Computed values

According to SevenNet-0 (machine-learned potential), LiAuF6 (No. 148) (+1.6% biaxial strain in the (0001) plane, other dimensions held) (remark: without LO-TO splitting) has a highest-frequency Γ mode without LO–TO splitting of 571 1/cm.
According to SevenNet-0+D3(BJ) (machine-learned potential), Y2InN3 (No. 71) (remark: without LO-TO splitting) has a highest-frequency Γ mode without LO–TO splitting of 474 1/cm.